Calculated properties

[r2SCAN] Ti6ZnSb [Pm-3]: states at the Fermi level = 0.94 per eV per atom
[r2SCAN] Al4CO4 (aluminum tetraoxycarbide) [Cmc21]: largest Pockels coefficient = 0.40 pm/V